DFT results

Task: estimate the r2SCAN meta-GGA result for a LaN7W2Y2(100) slab in Cmc2_1, no. 36.
Answer: specific surface energy 1.39 J m-2

Q: What does r2SCAN meta-GGA give for an AgS2Sc(01-12) slab in P3m1, no. 156?
A: The specific surface energy is 0.50 J m-2.

Q: What does r2SCAN meta-GGA give for a Cu21S42Se2W11(010) slab in C2, no. 5?
A: The specific surface energy is 0.05 J m-2.

Task: estimate the r2SCAN meta-GGA result for an AlCa2NbO6(10-14) slab in R-3, no. 148.
Answer: specific surface energy 1.52 J m-2

Q: What does r2SCAN meta-GGA give for an AgNb3O28ReY11(122) slab in P1, no. 1?
A: The specific surface energy is 0.87 J m-2.

Task: estimate the r2SCAN+rVV10 result for a La2Pb4SnTe9(130) slab in C2/m, no. 12 (remark: perhaps lowered by a distortion).
Answer: specific surface energy 0.36 J m-2

Task: estimate the r2SCAN meta-GGA result for a CoFeN8V6(0001) slab in P3m1, no. 156.
Answer: specific surface energy 2.15 J m-2

Q: What does r2SCAN+rVV10 give for a PbPt2SnTi2(102) slab in P-4m2, no. 115 (remark: may be polar)?
A: The specific surface energy is 1.96 J m-2.

Q: What does r2SCAN meta-GGA give for the (10-12) surface of YRh2 in P63/mmc?
A: The specific surface energy is 1.91 J m-2.

Task: estimate the r2SCAN+rVV10 result for a Ga4InLiRh4(121) slab in P4/m, no. 83.
Answer: specific surface energy 1.54 J m-2

Task: estimate the r2SCAN meta-GGA result for a LiNa2NbO4(10-1) slab in P2/c, no. 13.
Answer: specific surface energy 0.68 J m-2

Q: What does r2SCAN+rVV10 give for the (100) surface of Be2AsBr in I-42d?
A: The specific surface energy is 0.67 J m-2.

Task: estimate the DFT-LDA result for a Ru4Sc2WZr(01-12) slab in R-3m, no. 166.
Answer: specific surface energy 2.71 J m-2

Q: What does r2SCAN+U+rVV10 give for a CuO5TiZr(101) slab in P2_12_12_1, no. 19?
A: The specific surface energy is 1.22 J m-2.

Task: estimate the r2SCAN meta-GGA result for a La5NSe4(131) slab in C2/m, no. 12.
Answer: specific surface energy 0.72 J m-2

Task: estimate the r2SCAN+rVV10 result for a Ba4Li3Si4Zr(001) slab in P-42m, no. 111.
Answer: specific surface energy 0.40 J m-2